Calculated properties

Ag$_{3}$TaS$_{4}$ (P$\bar{4}$3m)
functional: r2SCAN
band gap E$_{g}$ neglecting spin-orbit coupling (r2SCAN): 2.09 eV

AgMnSe$_{2}$ (P$\bar{3}$m1)
functional: r2SCAN
net magnetization: 0.57 T
spin polarisation P(E$_{F}$): 100 %

InAl3Sb4 (P-43m)
functional: r2SCAN+rVV10
E$_{f}$: -0.2 eV/atom

Pb$_{2}$RhF$_{7}$ (P2$_{1}$/c)
functional: r2SCAN + spin-orbit coupling
valence-band spin splitting Δ$_{v}$: 0.00 meV
valence-band spin-splitting constant: 0.00 eV Å
conduction band spin-splitting energy: 0.00 meV
coefficient α of the linear-in-k spin splitting in the conduction band: 0.00 eV Å

Mg2Ga2Sn (P4/mbm)
functional: r2SCAN
interband part of Im ε(ω) at a photon energy of 3 eV: 6.9
interband part of Im ε(ω) at a photon energy of 5 eV: 2.6

YFeRh$_{4}$Ga$_{2}$ (P4/mmm)
functional: r2SCAN
shear modulus μ: 68.3 GPa
Young's modulus: 182 GPa
Poisson's ratio σ: 0.33
mass density: 9.69 g/cm3
bulk modulus under hydrostatic loading: 177 GPa
universal elastic anisotropy (A$_{U}$): 0.29

MgV8O20 (Pm)
functional: r2SCAN+U+rVV10
electric field gradient V$_{zz}$ at Mg: -2.22 ×10²¹ V/m²
η of the EFG at Mg: 0.80
Mg quadrupolar coupling magnitude: 10.7 MHz
maximum magnesium nuclear quadrupole resonance (NQR) frequency: 2.92 MHz

In$_{4}$IBrCl$_{2}$ (P2/m)
functional: r2SCAN+rVV10
m$_{h}$* (∥ b): 0.23 m0
hole effective mass m$_{h}$* at 3° from the (100) normal: 0.30 m0
hole effective mass m$_{h}$* at 3° from [001]: 0.56 m0